Formula, Space group, System, Functional, Remark, Isotropic hyperfine coupling constant a_iso for ¹¹⁵In [MHz], Anisotropic ¹¹⁵In hyperfine interaction constant b (A∥ = a + 2b) [MHz]
InGaZnO4 (indium gallium zinc oxide), No. 10, "W_In–F_i center, Ga and Zn ordered in rows, charge +1, spin 1/2, on the In site with 6 O at a mean 2.19 Å, about Cs symmetry, nucleus: In with 6 O at 2.12 to 2.32 Å, 3.32 Å from the atom with the most spin, mean of 2 alike", PBEsol on HSE06 geometries, "sensitive to the k-mesh; rough, as it's sensitive to the k-mesh; the isotropic part lacks core polarization", 3.18, 0.42
InP (indium monophosphide), -, "Si_In–V_In center, charge -1, spin 1/2, about C1 symmetry, nucleus: In with 4 P at 2.54 to 2.57 Å, 2.55 Å from the atom with the most spin", DD-PBE0 on HSE06 geometries, the isotropic part lacks core polarization, -85.0, 2.91
bixbyite diindium trioxide, -, "Au_In, charge +1, spin 1/2, on the In site with 6 O at a mean 2.18 Å, about Ci symmetry, nucleus: In with 6 O at 2.11 to 2.23 Å, 3.84 Å from the atom with the most spin, mean of 2 alike", PBEsol on HSE06 geometries, this charge is never the stable one; the isotropic part lacks core polarization, -4.01, 0.70
rutile SnO2, P42/mnm, "In on Sn's site next to In on Sn's site, charge -1, spin 1/2, about Cs symmetry, nucleus: In with 6 O at 2.09 to 2.25 Å, part of the defect, 2.25 Å from the atom with the most spin", r2SCAN on HSE06 geometries, the isotropic part lacks core polarization, -60.6, -1.84
monoclinic HfO2, P21/c, "In on Hf's site next to Ti on Hf's site, charge 0, spin 1/2, about C1 symmetry, nucleus: In with 7 O at 2.10 to 2.40 Å, part of the defect, 2.34 Å from the atom with the most spin", r2SCAN on HSE06 geometries, "a lower, rearranged state exists; the isotropic part lacks core polarization", -40.8, -1.07
Si (elemental silicon), -, "In_Si–Cr_i center, charge +1, spin 2, about Cs symmetry, nucleus: In with 4 Si at 2.45 to 2.68 Å and 1 Cr at 2.61 Å, part of the defect, 2.61 Å from the atom with the most spin", PBEsol on HSE06 geometries, "rough, as it's sensitive to the k-mesh; the isotropic part lacks core polarization", 2.23, -7.72
GaN (gallium mononitride), -, "In_Ga–Mn_Ga center, charge -1, spin 5/2, about Cs symmetry, nucleus: In with 4 N at 2.08 to 2.11 Å, part of the defect, 3.21 Å from the atom with the most spin", PBEsol on HSE06 geometries, the isotropic part lacks core polarization, 13.9, 0.80